Computed values

* surface reaction BH3_ads → BH2_ads + H_ads on Mo(110) with 7.1 × 10¹⁴ cm⁻² of preadsorbed F, surface cell area 1.12 nm²: rev-vdW-DF2 (remark: not checked against measurements; the layer rearranges into a higher form than its reference, and a lower one may exist) reaction energy E_rxn, non-interacting separate adsorbates -0.10 eV
* the reaction CCC(C)CCHCO* → CHCC(C)CC* + CO* on Ru(10-11): rev-vdW-DF2 (remark: not checked against measurements) reaction energy E_rxn, non-interacting separate adsorbates -0.67 eV